First-principles data

Cs2LiVO4 (Pmn21)
functional: r2SCAN+rVV10
calculated density: 4.47 g/cm^3
E_compound − E_competing phases: 32 meV/atom
cohesive energy Ec: 4.90 eV per atom

TiInS2 (#166)
functional: r²SCAN
calculated density: 4.41 g/cm^3
E_compound − E_competing phases: 19 meV/atom
cohesive energy Ec: 4.43 eV per atom
electronic DOS g(EF): 0.53 per eV per atom